Computed values

Task: estimate the HSE06 result for a defect pair of Hf-site Sc and a missing O atom in monoclinic HfO2 in #14 (charge +2, spin 1/2, on the O site with 3 Hf at a mean 2.08 Å, about C1 symmetry, nucleus: Hf with 7 O at 2.04 to 2.31 Å, 2.31 Å from the atom with the most spin) (remark: the isotropic part lacks core polarization).
Answer: smallest-magnitude principal value of the ¹⁷⁷Hf hyperfine tensor -14.5 MHz, ¹⁷⁷Hf A-tensor eigenvalue of intermediate magnitude -15.4 MHz and hafnium-177 hyperfine interaction tensor eigenvalue farthest from zero -16.3 MHz

Task: estimate the HSE06 ΔSCF on r2SCAN geometries result for a defect pair of As-site O and Ga-site Zn in zincblende GaAs (charge 0, atom: O with 3 Ga at 2.02 Å, part of the defect) (remark: such values missed their lab check; one k-point can split like atoms by about 0.3 eV).
Answer: O 1s core-level binding energy shift relative to substitutional O on the As site in charge state +1 -0.18 eV

Task: estimate the HSE06 on r2SCAN geometries result for an O atom (bonded to 1 In and 3 Zn at 2.00 to 2.20 Å) in amorphous ternary oxide containing indium and zinc in a mole ratio of 1 to 1 (defect-free, melt-quenched sample 5) (remark: such values missed their lab check; a learned potential made the glass).
Answer: ¹⁷O NMR quadrupolar coupling parameter C_Q -3.27 MHz

Task: estimate the r2SCAN+rVV10//rev-vdW-DF2 result for CF on Ir(100) (remark: the same calculation in rev-vdW-DF2 missed its lab check).
Answer: formation energy w.r.t. CH4(g) + HF(g) + H2(g) 0.91 eV